Simulation summary

Pd4Mg3Al (Im-3m) / DFT-HSE06 / mean density of states in a window of roughly ±0.4 eV centred on EF: 0.296 states/eV per atom
Ta2NbIr3Ga3 (Amm2), ordering with Amm2 symmetry, 0% of pairs unlike / OFR2 / mean density of states in a window of roughly ±0.4 eV centred on EF: 0.372 states/eV per atom
NiPd7B4 (Cm), under uniaxial strain of -1.6% in the [001] direction / DFT-PBEsol / mean density of states in a window of roughly ±0.4 eV centred on EF: 0.286 states/eV per atom / energy difference ΔE with respect to the unstrained lattice: 2.104 meV atom⁻¹ / tension-positive uniaxial stress: -3.473 GPa
Pu3Pb (P4mm) / DFT-r2SCAN / mean density of states in a window of roughly ±0.4 eV centred on EF: 1.760 states/eV per atom / largest local magnetic moment (spin contribution): 5.603 Bohr magnetons
Mn4CoPd15 (P4/mmm) / SOGGA / mean density of states in a window of roughly ±0.4 eV centred on EF: 1.058 states/eV per atom / DOS spin polarization near EF: -4.84 % / largest local magnetic moment (spin contribution): 3.844 Bohr magnetons
Fe6Mg2SnPb3 (Imm2), at 9 GPa / HSEsol / mean density of states in a window of roughly ±0.4 eV centred on EF: 0.395 states/eV per atom / DOS spin polarization near EF: -42.38 % / largest local magnetic moment (spin contribution): 2.778 Bohr magnetons
SrY2S3 (P-3m1), initialized in form 1 of P-3m1 / r²SCAN-L / mean density of states in a window of roughly ±0.4 eV centred on EF: 0.361 states/eV per atom
In3B5N6As2 (Pmm2) / r²SCAN+D3(BJ) (remark: doubtful: it relaxed to a cell whose proportions differ from the given one's by over 8%) / mean density of states in a window of roughly ±0.4 eV centred on EF: 0.277 states/eV per atom